According to transition-state theory on r2SCAN+rVV10 (no better than guessing on published processes), the initial uptake of bis(hexafluoroacetylacetonato)copper with no inhibitor on pristine Ru(0001) compared with an amorphous Si3N4 surface carrying 4.3 NH2 and 4.3 NH groups per nm² (precursor gas at 10 Pa) (remark: this method missed its lab check on sticking probabilities; first steps on ideal surfaces, not a film's selectivity; one patch of a glass that a learned potential made; the limits are for a further step that takes 1 s or no time; the slab has a lower form; this approach missed its lab check on selectivity; uptake on Ru(0001) may be too high; uptake on Si3N4 may be too low) has a lower bound on log10 of the ratio of uptake rates, Ru(0001) to Si3N4, at 250 °C of 0.0 and an upper limit of log10 of the uptake rate on Ru(0001) over that on Si3N4 at 250 °C of 4.7.